Task: estimate the r²SCAN + T-matrix and Boltzmann transport result for P on B's site in BN (F-43m) (charge +2, no free-carrier scattering) (remark: this method missed its lab check on dopants that give free carriers; the defect's scattering is probably a little low).
Answer: number density of defects degrading the 300 K lattice thermal conductivity by 10% 1.1e+19 cm⁻³ and number density of defects degrading the 300 K lattice thermal conductivity by 50% 1.9e+20 cm⁻³

Task: estimate the PBEsol (partly with r²SCAN force constants) + T-matrix and Boltzmann transport result for interstitial Cu in zinc-blende GaAs (F-43m) (charge +1, no free-carrier scattering) (remark: the same calculation in r2SCAN missed its lab check on dopants that give free carriers; the defect's scattering is probably a little low; rough, as an atom is too loosely held to be harmonic; rough, as it relaxed to another structure than r2SCAN's; that move may be an artifact of one k-point).
Answer: number density of defects degrading the 300 K lattice thermal conductivity by 10% 4.3e+18 cm⁻³ and number density of defects degrading the 300 K lattice thermal conductivity by 50% 1.1e+20 cm⁻³

Task: estimate the HSE06 (partly with r²SCAN force constants) + T-matrix and Boltzmann transport result for a germanium atom occupying a silicon lattice site (GeSi) in beta-silicon carbide (charge state q = 0) (remark: the same calculation in r2SCAN missed its lab check; may not be converged in the phonon mesh).
Answer: number density of defects degrading the 300 K lattice thermal conductivity by 10% 4.8e+18 cm⁻³ and number density of defects degrading the 300 K lattice thermal conductivity by 50% 1e+20 cm⁻³

Task: estimate the PBEsol (partly with r²SCAN force constants) + T-matrix and Boltzmann transport result for the gallium monovacancy (V_Ga) in cubic gallium phosphide (charge state -3, free-carrier scattering neglected) (remark: the same calculation in r2SCAN missed its lab check on dopants that give free carriers; the defect's scattering is probably a little low; the change in the bonds probably reaches beyond the atoms calculated; from a small supercell, whose images affect the defect strongly; a lower structure may have been missed; this charge state may not be the stable one).
Answer: number density of defects degrading the 300 K lattice thermal conductivity by 10% 1.7e+18 cm⁻³ and number density of defects degrading the 300 K lattice thermal conductivity by 50% 2.5e+19 cm⁻³

Task: estimate the r²SCAN + T-matrix and Boltzmann transport result for a zirconium atom occupying a silicon lattice site (ZrSi) in zinc blende GeSi (#216) (ordered cell, q = 0, Zr relaxed off-site) (remark: this method missed its lab check; the real, disordered material conducts heat much less well).
Answer: number density of defects degrading the 300 K lattice thermal conductivity by 10% 1.2e+18 cm⁻³ and number density of defects degrading the 300 K lattice thermal conductivity by 50% 2.2e+19 cm⁻³

Q: What does HSE06 (partly with r²SCAN force constants) + T-matrix and Boltzmann transport give for a lithium interstitial defect (Li_{i}) in diamond (carbon) (charge state +1, free-carrier scattering neglected) (remark: the same calculation in r2SCAN missed its lab check on dopants that give free carriers; from a small supercell, whose images affect the defect strongly)?
A: The number density of defects degrading the 300 K lattice thermal conductivity by 10% is 8.7e+18 cm⁻³ and the number density of defects degrading the 300 K lattice thermal conductivity by 50% is 1.7e+20 cm⁻³.

Task: estimate the PBEsol (partly with r²SCAN force constants) + T-matrix and Boltzmann transport result for an iron atom occupying a silicon lattice site (FeSi) in β-silicon nitride (#176) (q = -1, S = 5/2, without phonon–carrier scattering, orientational average) (remark: the same calculation in r2SCAN missed its lab check on dopants that give free carriers; the defect's scattering is probably a little low; leaves out scattering by the defect's spin or reorientation; this method makes the pure crystal's conductivity far too high; a defect's relative effect may be much too large).
Answer: number density of defects degrading the 300 K lattice thermal conductivity by 10% 5.7e+18 cm⁻³ and number density of defects degrading the 300 K lattice thermal conductivity by 50% 8.9e+19 cm⁻³

Task: estimate the HSE06 (partly with r²SCAN force constants) + T-matrix and Boltzmann transport result for N on O's site in rutile GeO2 (P42/mnm) (neutral, 1 unpaired electron, averaged over directions) (remark: the same calculation in r2SCAN missed its lab check; leaves out scattering by the defect's spin or reorientation).
Answer: number density of defects degrading the 300 K lattice thermal conductivity by 10% 5.2e+20 cm⁻³